Computed values

compound	case	functional	remark	shortest Rh–Rh bond length [angstrom]	max. Rh-Rh bond distance [angstrom]	d(Rh–N_ads) [angstrom]	d(Rh–Ta_ads) [angstrom]
Rh(111) (clean surface)	surface Rh atom (bonded to 9 Rh, and to N and Ta of the adsorbate; 0.3 Å above the adsorbate-free surface's top heavy atom) beside intact adsorbed Ta(NMe2)5, coverage 1.01 per nm²	r²SCAN+rVV10	at best metastable, as a reacted form is lower	2.68	2.88	2.13	2.76